| crystal | symmetry | method | remark | net magnetization [μB/atom] |
|---|---|---|---|---|
| Zr₆La₆CaF₄₄ | R3 | PBE0 | - | 0.00 |
| Re₂Mo₃Nb₃ | R32 | r2SCAN meta-GGA | - | 0.00 |
| Al₃Pt₂Ni | P-3m1 | r2SCAN meta-GGA | - | 0.00 |
| In₄AuYb | Cmcm | r2SCAN meta-GGA | - | 0.00 |
| RbAg₃CdC₆N₆ | P312 | r2SCAN meta-GGA | - | 0.00 |
| Y₄CO₂Se₂ | R-3m | r2SCAN meta-GGA | - | 0.00 |
| Sm2CoMnO6 | P21/c | r2SCAN+U | 4f moments left out | 0.60 |
| NaMnSbO4 | Imma | r2SCAN+U | - | 0.00 |
| CrCoLiF₆ | P4₂nm | r2SCAN meta-GGA | - | 0.00 |
| K2CdSiS4 | I-42m | HSEsol | - | 0.00 |
| Bi₂Sn₅AuPt | R3m | r2SCAN meta-GGA | - | 0.00 |
| CdTlSbTe₃ | R3m | r2SCAN+rVV10 | - | 0.00 |
| HgLiRbCl₄ | I-4 | HSEsol | - | 0.00 |
| CdHo₅IO₁₂ | P1 | DFT (PBE) | 4f moments left out | 0.00 |
| VTl₃NaCl₆ | R-3m | r2SCAN+U | the magnetic order is undecided | 0.00 |
| Pt₃PrB | P4mm | DFT (PBE) | 4f moments left out | 0.00 |
| WLaN₃ | Cmcm | r2SCAN meta-GGA | - | 0.00 |
| SiO₂ | I2₁3 | r2SCAN meta-GGA | - | 0.00 |
| NaRaSeF | P4/nmm | HSE06 hybrid DFT | - | 0.00 |
| CdCs₂Cl₄ | C2/m | DFT (PBE) | - | 0.00 |
| CoNi₂Se₃ | P6₃/mcm | r2SCAN+rVV10 | - | 0.11 |
| LiMnMo2ReO11 | P3 | r2SCAN+U | - | 0.00 |
| ZnSm₂Sb₄ | P-4m2 | r2SCAN meta-GGA | 4f moments left out | 0.00 |
| Cs2CrTiCl6 | C2 | r2SCAN+U | - | 0.00 |
| NaCl-type SrO | - | HSEsol | - | 0.00 |
| Zr4Nb5Ga | P4mm | DFT (PBE) | - | 0.00 |
| CaBe2P2 | P-3m1 | r2SCAN meta-GGA | - | 0.00 |
| NbTiN₂ | I4₁/amd | r2SCAN meta-GGA | - | 0.00 |
| VTlCl₃ | Pnma | r2SCAN+rVV10 | - | 0.00 |
| GaSc₁₀O₉ | R-3m | DFT (PBE) | - | 0.00 |
| CuNa₅O₂Se | P4/mmm | r2SCAN+rVV10 | - | 0.00 |
| PdK₂Br₄ | P4/mmm | r2SCAN+rVV10 | - | 0.00 |